Simulation summary

DFT-HSE06 run on Hf6HgPb2 (P-62m) finished: near-Fermi-level density of states (DOS, window half-width ≈ 0.4 eV) = 0.513 states/eV per atom
DFT-r2SCAN run on Ca2RhPdN (P4/mmm), neutral calcium-on-palladium antisite, 40 atoms per supercell (remark: doubtful: the average over energy may be far from the value at the Fermi level itself, and can even change the other way) finished: near-Fermi-level density of states (DOS, window half-width ≈ 0.4 eV) = 0.387 states/eV per atom
MACE-MPA-0 (machine-learned potential) run on Sr3CaGe2O8 (Amm2) finished: formation energy from the elements = -2.57 eV per atom
BEEF-vdW run on CuZn2GaSe4 (R3m), neutral Cu vacancy, 32-atom cell, from the pure elements (remark: doubtful: it includes the strain energy of another functional's geometry) finished: ΔE_f = 0.18 eV